Simulation summary

BaPd5 in P6/mmm
functional: DFT-r2SCAN
net moment: 0.00 μB per atom

Ba3SrO4 in Pm-3m
functional: DFT-HSE06
net moment: 0.00 μB per atom

Li3FeAl2O6 in C2/m
functional: DFT-HSE06
remark: the magnetic order is undecided
net moment: 0.00 μB per atom

Hf2CoIn in P4/mmm
functional: DFT-r2SCAN
remark: the magnetic order is undecided
net moment: 0.33 μB per atom

ZnTiNb2O8 in C2/c
functional: r2SCAN+rVV10
net moment: 0.00 μB per atom

K3Ag(SCN)4 in P21/c
functional: DFT-r2SCAN
net moment: 0.00 μB per atom

In2SnSe4 in Pnma
functional: r2SCAN+rVV10
net moment: 0.00 μB per atom

AcHg2In in Cmcm
functional: r2SCAN+rVV10
net moment: 0.00 μB per atom

half-Heusler NbCoSb in F-43m
functional: DFT-r2SCAN
net moment: 0.33 μB per atom

Er4Os7Ge6 in Im-3m
functional: DFT-r2SCAN
remark: 4f moments left out
net moment: 0.00 μB per atom

LuAl(BO3)2 in R-3
functional: DFT-HSE06
net moment: 0.00 μB per atom

TmTaC2 in R-3m
functional: DFT-r2SCAN
remark: 4f moments left out
net moment: 0.00 μB per atom

Mg2Cd2Te3Se in Cm
functional: r2SCAN+rVV10
net moment: 0.00 μB per atom

CuAuS in Cmcm
functional: DFT-HSE06
net moment: 0.00 μB per atom

sulvanite Cu3NbSe4 in P-43m
functional: DFT-r2SCAN
net moment: 0.00 μB per atom

Cs3Cu3P2 in R-3m
functional: DFT-r2SCAN
net moment: 0.00 μB per atom